First-principles data

Si diffusion along the coincidence interface of Ir(111) with Si-terminated 3C-SiC(111), matched at 4:3 surface cells, rotated by 30°, SiC strained by 1.9% and 1.9% | DFT-PBEsol (remark: the same calculation in r2SCAN missed its lab check; an idealized interface) | energy of Si in the substitutional position above its ground-state configuration there 0.00 eV | relative stability of the Si_Ir–V_Ir pair (energy above the most stable Si state there) 1.40 eV | energy penalty for Si as an interstitial or interstitialcy relative to its most stable state there 2.63 eV